Simulation summary

## Ba3Ti2O7 (Fmm2), at 5 GPa
hybrid DFT (HSE06) results
theoretical min. direct gap: 3.457 eV

## ZrTiSi (P-62m)
mBEEF results
near-Fermi-level density of states (DOS, window half-width ≈ 0.2 eV): 0.633 states/eV per atom

## HfAuAl (Amm2, orthorhombic)
r2SCAN+D3(BJ) results
near-Fermi-level density of states (DOS, window half-width ≈ 0.4 eV): 0.474 states/eV per atom

## BaSrFe2S6 (Fm-3m)
DFT (r2SCAN) results
remark: doubtful
G_VRH: 26.66 GPa
aggregate Young's modulus Y (VRH): 70.45 GPa
single-crystal elastic constant C11: 104.2 GPa
single-crystal elastic constant C12: 46.41 GPa
single-crystal elastic constant C44: 25.27 GPa
Poisson's ratio (Voigt–Reuss–Hill average): 0.321

## Ta3VW4 (P4/mmm)
DFT-PBEsol results
theoretical Eg: 0.00 eV

## ordered Mg0.4Hg0.2Zn0.4Te (R3m, rhombohedral), at p = 2 GPa
DFT (r2SCAN) results
remark: without LO-TO splitting
highest-frequency Γ mode without LO–TO splitting: 300 cm⁻¹

## ordered Ba0.25Ca0.75Te (P4/mmm, tetragonal)
rev-vdW-DF2 results
formation energy from the elements: -1.71 eV/atom

## CsK2Al3Bi3H3 (R3, rhombohedral)
DFT-PBEsol results
longitudinal sound speed in the polycrystalline material: 3.038 km s⁻¹
transverse wave speed cT in a polycrystalline solid: 1.770 km s⁻¹
Debye temperature from elastic wave velocities: 194.6 K